wurtzite aluminum nitride in P63mc, Au_Al defect, charge -1, spin 1/2, about C3v symmetry, nucleus: Al with 4 N at 1.84 to 1.91 Å, 3.09 Å from the atom with the most spin, mean of 3 alike / HSE06 (remark: the isotropic part lacks core polarization) / principal ²⁷Al hyperfine value (smallest in size): 1.28 MHz / principal ²⁷Al hyperfine value (middle in size): 1.86 MHz / principal ²⁷Al hyperfine value (largest in size): 3.93 MHz
amorphous Y2O3, one He atom, at one cell's bottleneck, in a ring of 3 Y and 3 O atoms, centred 1.68 Å from the nearest atom of the undisturbed glass, closest contact He to O 2.08 Å / PBE0-D3(BJ) on r2SCAN+rVV10 geometries (remark: not checked against measurements; a learned potential made the glass; bonds of the glass change) / barrier to permeation (highest point of the easiest path through the glass, relative to the free gas): 1.39 eV / barrier to diffusion (highest point of the easiest path through the glass, relative to the lowest site): 1.25 eV
Pt at the Σ17 (530)[001] symmetric tilt boundary in bcc Mo, substituting on the most open Mo site, one solute atom per 0.87 nm² / r2SCAN (remark: this method missed its lab check) / segregation energy from a substitutional site in bulk Mo (negative if bound): -0.87 eV
monoclinic ZrO2 in P21/c, Nb on Zr's site, net spin 1 μB at charge 0 and 2 μB at charge -1 / HISS (remark: such values missed their lab check) / vertical emission energy if radiative (electron capture at charge 0): 0.17 eV / vertical photoionization energy (electron release from charge -1): 2.15 eV